Calculated properties

[r2SCAN] niobium vanadium gallium carbide (NbVGaC) (P6̄m2, hexagonal): electrons per atom (filled shells, Nb 4d) = 4.1, band centre from the Fermi level (filled shells, Nb 4d) = -3.23 eV, electrons per atom (filled shells, V 3d) = 3.8, band centre from the Fermi level (filled shells, V 3d) = -2.62 eV, electrons per atom (filled shells, Ga 4s) = 1.1, band centre from the Fermi level (filled shells, Ga 4s) = -6.48 eV
[r2SCAN] intermetallic Y₃Pd₃Zn (Cmcm, orthorhombic): electrons per atom (filled shells, Y 4d) = 2.0, band centre from the Fermi level (filled shells, Y 4d) = -2.30 eV, electrons per atom (filled shells, Pd 4d) = 9.3, band centre from the Fermi level (filled shells, Pd 4d) = -3.56 eV, electrons per atom (filled shells, Zn 3d) = 10, band centre from the Fermi level (filled shells, Zn 3d) = -7.47 eV
[r2SCAN] intermetallic NbVIr₆ (P6̄m2, hexagonal): electrons per atom (filled shells, Nb 4d) = 4.2, band centre from the Fermi level (filled shells, Nb 4d) = -3.61 eV, electrons per atom (filled shells, V 3d) = 3.8, band centre from the Fermi level (filled shells, V 3d) = -2.40 eV, electrons per atom (filled shells, Ir 5d) = 7.8, band centre from the Fermi level (filled shells, Ir 5d) = -3.74 eV
[r2SCAN] intermetallic YAuGa (C2/m, monoclinic): electrons per atom (filled shells, Y 4d) = 2.0, band centre from the Fermi level (filled shells, Y 4d) = -2.56 eV, electrons per atom (filled shells, Au 5d) = 9.5, band centre from the Fermi level (filled shells, Au 5d) = -5.11 eV, electrons per atom (filled shells, Ga 4s) = 1.2, band centre from the Fermi level (filled shells, Ga 4s) = -6.71 eV
[r2SCAN] Ba2Pt6SnSb (C2/m): electrons per atom (filled shells, Ba 5p) = 6.0, band centre from the Fermi level (filled shells, Ba 5p) = -13.49 eV, electrons per atom (filled shells, Pt 5d) = 9.2, band centre from the Fermi level (filled shells, Pt 5d) = -3.10 eV, electrons per atom (filled shells, Sn 5s) = 1.4, band centre from the Fermi level (filled shells, Sn 5s) = -8.40 eV
[r2SCAN] thallium chromium uranium sulfide (Tl₂Cr₂US₆) (C2/m, monoclinic): electrons per atom (filled shells, Tl 6s) = 1.8, band centre from the valence band top (filled shells, Tl 6s) = -5.35 eV, electrons per atom (filled shells, Tl 6p) = 0.9, electrons per atom (filled shells, Cr 3d) = 4.7, band centre from the valence band top (filled shells, Cr 3d) = -2.79 eV, electrons per atom (filled shells, U 6d) = 2.4
[r2SCAN] YRh2Sb (P21/m): electrons per atom (filled shells, Sb 5p) = 3.4, band centre from the Fermi level (filled shells, Sb 5p) = -4.28 eV
[r2SCAN] calcium yttrium sulfide (CaY₃S₄) (I4/mmm, tetragonal): electrons per atom (filled shells, Y 4d) = 2.2, electrons per atom (filled shells, S 3p) = 4.8, band centre from the Fermi level (filled shells, S 3p) = -5.38 eV
[r2SCAN] intermetallic Sc₆ZrIn (P4/mmm, tetragonal): electrons per atom (filled shells, Sc 3d) = 1.8, band centre from the Fermi level (filled shells, Sc 3d) = -0.97 eV, electrons per atom (filled shells, Zr 4d) = 3.4, band centre from the Fermi level (filled shells, Zr 4d) = -0.91 eV, electrons per atom (filled shells, In 5s) = 1.3, band centre from the Fermi level (filled shells, In 5s) = -5.77 eV
[r2SCAN] lanthanum copper carbide (La₆Cu₂C) (P2₁/c, monoclinic): electrons per atom (filled shells, La 5d) = 2.2, band centre from the Fermi level (filled shells, La 5d) = -1.36 eV, electrons per atom (filled shells, La 4f) = 0.1, band centre from the Fermi level (filled shells, La 4f) = -1.30 eV, electrons per atom (filled shells, Cu 3d) = 9.6, band centre from the Fermi level (filled shells, Cu 3d) = -3.19 eV
[r2SCAN] rhodium zinc germanide (RhZnGe) (P4/nmm, tetragonal): electrons per atom (filled shells, Ge 4p) = 2.6, band centre from the Fermi level (filled shells, Ge 4p) = -3.76 eV
[r²SCAN+rVV10] lanthanum nickel antimonide (La₄Ni₃Sb₈) (I4̄2m, tetragonal): electrons per atom (filled shells, Sb 5s) = 1.6, band centre from the Fermi level (filled shells, Sb 5s) = -9.41 eV, electrons per atom (filled shells, Sb 5p) = 3.5, band centre from the Fermi level (filled shells, Sb 5p) = -2.81 eV